Computed values

* the gas-phase dissociation ScCl2Br → ScClBr + Cl: PBE0-D3(BJ)//ωB97X-D3(BJ) (remark: not checked against measurements) bond dissociation energy (BDE) at 0 K 5.16 eV
* Pca2₁ HfO2 with 6.25% Pr on cation sites, compensated by vacancies on 1.56% of O sites, stress-free, one Hf30Pr2O63 SQS, monodomain, 1 = long axis, 3 = polarization direction with fluorite as the nonpolar reference: r2SCAN+rVV10 electronic (clamped-ion) part of the piezoelectric coefficient e33 0.58 C/m2, ion-relaxation contribution to e33 -2.08 C/m2, elastic stiffness coefficient C33, clamped-ion contribution 438 GPa
* CH3CHOH adsorbed on Ru(0001): rev-vdW-DF2 shortest C–Ru bond length between adsorbate and surface 2.15 Å, shortest H–Ru bond length between adsorbate and surface 1.95 Å, shortest O–Ru bond length between adsorbate and surface 2.23 Å, d_max(C-H) within the adsorbate 1.16 Å, C-C bond length of the adsorbed species 1.52 Å, internal C-O bond length of the adsorbate 1.48 Å
* InGaZnO4 quenched into the amorphous state at 270 K ps⁻¹, O atom (bonded to 3 In and 1 Ga; 3.09 Å from the defect) at interstitial H (charge -1; as a hydroxyl; nearest metals In at 2.5 Å, In at 2.5 Å, In at 2.8 Å, Zn at 2.8 Å and In at 3.0 Å): LAK on r2SCAN geometries (remark: such values missed their lab check; a learned potential made the glass; metals trap two of the electrons, and in HSE06 such forms are almost never as stable as charge +1) electric quadrupole coupling constant C_Q of the O-17 nucleus -3.03 MHz
* Si3Ge (P-4m2) with 12.5% P occupancy of the Ge sites (dopant density 1.5×10²¹ cm⁻³), ordered alloy, neutral dopants in a periodic supercell, undoped r2SCAN lattice parameters, without SOC: r2SCAN (remark: not checked against measurements) energy of the conduction valley at 0.33 of the way from Γ to Z relative to the band edge (undoped host) 0.189 eV, change on doping in the energy of the conduction valley at 0.33 of the way from Γ to Z relative to the band edge 0.032 eV
* Ir (space group Fm-3m, No. 225), under equibiaxial tensile strain in the (100) plane, relaxed along the normal: r2SCAN (remark: past the first instability in r2SCAN) length of the most stretched Ir–Ir bond at 8% biaxial strain 2.935 Å, length of the most stretched Ir–Ir bond at 10% biaxial strain 2.990 Å, length of the most stretched Ir–Ir bond at 11.2% biaxial strain 3.021 Å, length of the most stretched Ir–Ir bond at 12% biaxial strain 3.044 Å, length of the most stretched Ir–Ir bond at 12.5% biaxial strain 3.057 Å, length of the most stretched Ir–Ir bond at 13% biaxial strain 3.071 Å
* gaseous IrO3: PBE0-D3(BJ) μD 0.65 D, HOMO energy (E_HOMO) -8.50 eV, theoretical ε_LUMO − ε_HOMO 3.46 eV, ZPVE 20.7 kJ mol⁻¹, entropy S°(T) at T = 298 K 309 J/(mol K)
* wurtzite BeO (space group P6_3mc, No. 186), C on the Be site (C_Be), defect charge of +2: HSE06 smallest eigenvalue of the on-site force-constant matrix of C 41.9 eV/Å², C self-force constant in the principal direction of intermediate stiffness 43.0 eV/Å², maximum principal value of the onsite force-constant tensor Φii of the carbon atom 43.0 eV/Å²